polar orthorhombic (Pca21) ZrO2 with Ce on 6.25% of the cation sites, (001) film at +2% biaxial strain, one quasi-random Zr30Ce2O64 cell / r²SCAN+rVV10 / mean Born effective charge of Ce 5.52 e / mean Born effective charge of Zr 5.40 e / mean Born effective charge of O -2.70 e
cerium-doped tetragonal-phase HfO₂ (P42/nmc), doping level 6.25% of cation sites, epitaxially strained to the (111) plane of the polar phase at -1% biaxial strain, in its own lowest-energy orientation, single Hf₃₀Ce₂O₆₄ SQS / r²SCAN+rVV10 (remark: the tetragonal cell is distorted, and is tetragonal only on average) / mean Born effective charge of Ce 5.37 e / mean Born effective charge of Hf 5.02 e / mean Born effective charge of O -2.52 e